Calculated properties

r2SCAN+rVV10 gives hexafluoroacetylacetone (enol) adsorbed on bare TiN(111), ending in Ti (coverage 1.08 per nm², reacted: split into C5HOF6 (on Ti) and OH (on Ti), 1 C-O bond opened) (remark: this method missed its lab check; the slab's magnetism is unchecked; the slab's magnetism is probably much exaggerated; other products may be lower) a reactive adsorption energy from the gas (negative if exothermic) of -8.85 eV. RPBE-D3//r2SCAN+rVV10 predicts that BCl3 adsorbed on α-cristobalite SiO2(101) with 4.9 OCH3 per nm² (coverage 0.61 per nm², reacted: split into BCl2 (on O) and CH3Cl (with CH3 from the surface, unbound), 1 B-Cl bond opened) (remark: not checked against measurements; other products may be lower) has a reactive adsorption energy from the gas (negative if exothermic) of -1.08 eV.